DFT results

- HgO2Sr (R-3m, #166), temperature: 600 K: r2SCAN meta-GGA median free path (heat carriers) 30 nm, median speed (heat carriers) 2.1 km/s, median lifetime (heat carriers) 15 ps
- MgSSeZn (P3m1, #156), temperature: 300 K: r2SCAN meta-GGA median free path (heat carriers) 110 nm, median speed (heat carriers) 2.3 km/s, median lifetime (heat carriers) 44 ps
- Mg2Na3O16P5 (P2/c, #13), temperature: 600 K: r2SCAN meta-GGA median free path (heat carriers) 2.8 nm, median speed (heat carriers) 2.5 km/s, median lifetime (heat carriers) 1.1 ps
- CaCd2O4Rb2 (C2/m, #12), temperature: 300 K: r2SCAN meta-GGA median free path (heat carriers) 21 nm, median speed (heat carriers) 2.2 km/s, median lifetime (heat carriers) 9.7 ps
- sulvanite copper niobium selenide (P-43m, #215), temperature: 600 K: r2SCAN meta-GGA median free path (heat carriers) 43 nm, median speed (heat carriers) 1.9 km/s, median lifetime (heat carriers) 20 ps
- samarium phosphate (P21/c, #14), temperature: 600 K: r2SCAN meta-GGA median free path (heat carriers) 8.8 nm, median speed (heat carriers) 2.8 km/s, median lifetime (heat carriers) 2.9 ps
- BaGd2O4 (Fd-3m, #227), temperature: 600 K: r2SCAN meta-GGA median free path (heat carriers) 48 nm, median speed (heat carriers) 2.3 km/s, median lifetime (heat carriers) 17 ps
- cadmium indium selenide (I-42m, #121), temperature: 300 K: r2SCAN+rVV10 median free path (heat carriers) 44 nm, median speed (heat carriers) 1.5 km/s, median lifetime (heat carriers) 27 ps
- Co2Te3O8 (C2/c), at 300 K: r2SCAN+U median free path (heat carriers) 25 nm, median speed (heat carriers) 2.1 km/s, median lifetime (heat carriers) 11 ps
- Ba2N3P (P-1, #2), temperature: 300 K: r2SCAN meta-GGA median free path (heat carriers) 13 nm, median speed (heat carriers) 2.4 km/s, median lifetime (heat carriers) 4.9 ps
- defect chalcopyrite Al2CdTe4, temperature: 600 K: r2SCAN+rVV10 median free path (heat carriers) 38 nm, median speed (heat carriers) 1.7 km/s, median lifetime (heat carriers) 19 ps
- strontium scandate (Cmcm, #63), temperature: 600 K: r2SCAN meta-GGA median free path (heat carriers) 12 nm, median speed (heat carriers) 3.8 km/s, median lifetime (heat carriers) 3.0 ps